Computed values

r²SCAN+D3(BJ) predicts that Al$_6$NP$_2$As$_3$ [Cm, No. 8] has a harmonic average of the effective mass of holes over crystal directions of 0.402 m_e. PBE+D3(BJ) gives Sn$_4$S$_5$Se$_3$ [P3m1, No. 156] a harmonic average of the effective mass of holes over crystal directions of 0.760 m_e. vdW-DF gives a sheet of InTe [R3m] (2 layers) a harmonic average of the effective mass of holes over crystal directions of 1.331 m_e. r²SCAN predicts that LuInGaAlO$_6$ [Cm, No. 8] has a harmonic average of the effective mass of holes over crystal directions of 2.463 m_e. optB88-vdW predicts that Sn3S2Se4 [Cm] has a harmonic average of the effective mass of holes over crystal directions of 0.651 m_e. vdW-DF-cx gives Hf2Sn2Se3S5 [Cm] (remark: doubtful) a harmonic average of the effective mass of holes over crystal directions of 0.598 m_e. r²SCAN+rVV10 gives a sheet of GeO [P4/nmm] (5 layers) a harmonic average of the effective mass of holes over crystal directions of 1.258 m_e. LDA predicts that Pb$_2$Si$_3$C$_5$ [C2, No. 5] has a harmonic average of the effective mass of holes over crystal directions of 0.540 m_e. PBE+D3(BJ) predicts that GaAl$_3$As$_4$ [Cc, No. 9] has a harmonic average of the effective mass of holes over crystal directions of 0.195 m_e. AM05 gives YInHf$_2$O$_7$ [C2, No. 5] (remark: doubtful) a harmonic average of the effective mass of holes over crystal directions of 2.961 m_e. r²SCAN predicts that ZrTi2GeO8 [Pm] (remark: doubtful) has a harmonic average of the effective mass of holes over crystal directions of 4.524 m_e. GGA-PBE gives PZT 50/50 (Pb$_2$ZrTiO$_6$) [Amm2, No. 38] (remark: doubtful) a harmonic average of the effective mass of holes over crystal directions of 0.599 m_e, a speed of sound (shear waves, polycrystal) of 1.731 km s⁻¹ and a Debye temperature from elastic constants of 238.1 K. rVV10 predicts that a two-dimensional crystal of rucklidgeite (PbBi$_2$Te$_4$) (2-layer slab) has a harmonic average of the effective mass of holes over crystal directions of 0.578 m_e. r²SCAN+D3(BJ) gives InAlGaN$_3$ [Cc, No. 9] a harmonic average of the effective mass of holes over crystal directions of 0.510 m_e, a G$_H$ of 96.80 GPa, a Young's modulus (Voigt–Reuss–Hill average) of 247.3 GPa, a highest zone-center phonon frequency of the computed cell of 717.0 1/cm, an E$_{mix}$ (ref. InAl$_2$N$_3$ and InGa$_2$N$_3$, both Cmc21) of 1.088 meV/atom and a ν$_H$ of 0.277. r²SCAN+rVV10 gives indium oxybromide (InOBr) [Pmmn, No. 59] (remark: doubtful) a harmonic average of the effective mass of holes over crystal directions of 0.757 m_e. r²SCAN gives KNaSbNbO$_6$ [F$\bar{4}$3m, No. 216] (remark: doubtful) a harmonic average of the effective mass of holes over crystal directions of 1.458 m_e. LDA gives Zn$_3$AlGaO$_6$ [Pm, No. 6] a harmonic average of the effective mass of holes over crystal directions of 1.142 m_e and an E$_{mix}$ (ref. Zn$_3$Ga$_2$O$_6$ and Zn$_3$Al$_2$O$_6$, both R3m) of 0.905 meV/atom. GGA-PBE predicts that Ga$_4$AlP$_5$ [Imm2, No. 44] has a harmonic average of the effective mass of holes over crystal directions of 0.230 m_e. LDA gives cesium hexafluorobismuthate (CsBiF$_6$) [R$\bar{3}$, No. 148] (remark: doubtful) a harmonic average of the effective mass of holes over crystal directions of 4.880 m_e. GGA-PBE predicts that Mg$_2$PCl [P$\bar{6}$m2, No. 187] (remark: doubtful) has a harmonic average of the effective mass of holes over crystal directions of 0.649 m_e. LDA gives CaMg2AsN [C2/m] a harmonic average of the effective mass of holes over crystal directions of 0.316 m_e. GGA-PBEsol gives CsRbPb2Cl3IBr2 [Pmm2] a harmonic average of the effective mass of holes over crystal directions of 0.195 m_e and a highest zone-center phonon frequency of the computed cell of 211.2 1/cm. GGA-PBEsol predicts that Sr$_2$HfTiO$_6$ [I4/m, No. 87] (remark: doubtful) has a harmonic average of the effective mass of holes over crystal directions of 1.783 m_e. rev-vdW-DF2 gives an ultrathin sheet of In4 S2 Se1 Te1 [Pm, monoclinic] (2L) a harmonic average of the effective mass of holes over crystal directions of 0.279 m_e.